First-principles data

Q: What does r2SCAN+rVV10 give for the 16-formula-unit anatase TiO2 cell containing 1 La_Ti and 1 Cl_O (lowest-energy configuration found, zero stress, space group P1) (remark: not checked against measurements)?
A: The mean La–X distance (X = bonded atom) is 2.369 angstrom, the ECoN(La) is 5.8, the mean Ti–X distance (X = bonded atom) is 1.919 angstrom and the ECoN(Ti) is 5.3.